Q: What does r²SCAN give for a (001)-oriented film of Sc3Ir2Ga4 (with a thickness of about 14 Å, orientation given in the ordered crystal's own axes)?
A: The calculated band gap is 0.0 eV.

Q: What does r²SCAN give for chlorine at the nitrogen position (site 2 of 2) in IrN2 (P21/c, monoclinic) (substituted fraction x = 1/32)?
A: The lattice constant a is 4.887 Å, the lattice constant b is 4.918 Å, the lattice constant c is 4.918 Å, the mean distance from the doped site to its nearest neighbour is 1.956 Å and the change in volume per atom is 2.717 %.

Q: What does DFT-LDA give for the BaCa (1 0 0) surface (P4/nmm, tetragonal) (9.3 Å thick film)?
A: The work function is 1.1 eV.

Q: What does HSE give for the AuAg8 (1 0 0) surface (I4/mmm, tetragonal) (17.2 Å thick film)?
A: The calculated band gap is 0.0 eV.

Task: estimate the GGA-PBEsol result for Sr2RhZn (R3m, rhombohedral).
Answer: volume 31 Å³/atom

Task: estimate the r2SCAN+rVV10+SOC result for copper at the palladium position (site 2 of 4) in PtPd9Au2 (P4/mmm, tetragonal) (substituted fraction x = 1/18) (remark: doubtful: it includes the strain energy of another functional's geometry).
Answer: substitution energy -0.2 eV

Task: estimate the rev-vdW-DF2 result for chlorine at the selenium position (site 1 of 2) in ε-InSe (substituted fraction x = 1/16).
Answer: substitution energy 0.2 eV

Q: What does GGA-PBEsol give for Rb2NaHoF6 (I4/m, tetragonal)?
A: The largest spin moment on one atom is 3.858 μB.